[RPBE//r2SCAN+rVV10] a-SiO2 (4.1 OH/nm²), etch step (*O)2Si(OH)2 + H2O(g) + H2O(g) → (*O)Si(OH)3 + *OH + H2O(g) (H2O breaking the Si-O back bond, with a second H2O as the proton's relay; once the site has reacted with 1 H2O), surface Si with pre-reaction bonds to O of 1.61, 1.63, 1.63 and 1.63 Å, of which the 1.63 Å one breaks, lateral cell area 1.45 nm² (remark: not checked against measurements; one patch of a glass that a learned potential made; one site of one small amorphous model; the surface is metastable, as it has a lower form): total adsorption energy of the two co-adsorbed reactants (negative for exothermic adsorption) = -0.67 eV, energy of the separated products relative to the separated reactants = -0.06 eV, reaction energy ΔE at the most favourable site found (isolated reactants to isolated products) = 0.06 eV, ΔE_rxn from isolated reactants to adsorbed products (before desorption) = -0.11 eV, desorption energy of the gas-phase product = 0.05 eV